Computed values

| compound | case | theory | remark | result |
|---|---|---|---|---|
| a free-standing (110) film of 8 cation layers cut from polar orthorhombic (Pca21) Hf0.5Zr0.5O2 | polar axis c, Hf and Zr in alternate planes, with 3 × (O added as a peroxide) on each face per 37 Å² cell | r2SCAN+rVV10 | the same calculation in HSE06 missed its lab check; the k-mesh can miss a band edge | ionisation potential from the bulk valence band maximum at the higher-vacuum-level face 9.15 eV; bulk-referenced IP of the surface with the lower vacuum energy 8.74 eV |
| free-standing (101) slab of nonpolar orthorhombic (Pbcn) ZrO2 with 8 cation layers | indexing cell 5.0 Å × 5.6 Å × 5.2 Å, H2O uptake of 3 per 41 Å² per side | r2SCAN+rVV10 | the same calculation in HSE06 missed its lab check; the Pbcn crystal isn't quite a minimum; sensitive to the arrangement of H; the k-mesh can miss a band edge | ionisation energy from the bulk band edge (mean of both faces) 6.62 eV |
| vacuum-separated HfO2 (101) slab containing 10 cation planes and constructed from the non-centrosymmetric orthorhombic structure (space group Pca2_1) | polar axis along c, clean surfaces | r2SCAN+rVV10 | not checked against measurements; it may have no barrier to the lower form; only metastable; the k-mesh can miss a band edge | ionization energy at the positive polar face 3.20 eV; ionization energy (IE) at the face with negative polarization charge 6.76 eV; EA (positive polar face) 1.62 eV; depth of the conduction band minimum below the vacuum level of the negative polar face 5.18 eV; calculated bandgap (counting any surface states) 1.58 eV |